Calculated properties

Ba2Au2Ge (space group Immm)
functional: r²SCAN
bulk modulus: 47 GPa

Fe2Cr4O15 (space group P1)
functional: r2SCAN+U+rVV10
bulk modulus: 23 GPa

Cs2ZnTiSe4 (space group Fddd)
functional: r2SCAN+rVV10
bulk modulus: 19 GPa

Ni4MnRe2As4TeO26 (space group P3)
functional: r2SCAN+U+rVV10
bulk modulus: 100 GPa

BaCuO2 (space group Cmcm)
functional: r2SCAN+U+rVV10
bulk modulus: 93 GPa
experiment: BaCuO2 (Im-3m): bulk modulus 114 GPa

NiAu2F12 (space group R-3)
functional: r2SCAN+rVV10
bulk modulus: 29 GPa

C49 hafnium disilicide
functional: GGA-PBEsol
bulk modulus: 140 GPa

CuNbO3 (space group P-1)
functional: r²SCAN
bulk modulus: 75 GPa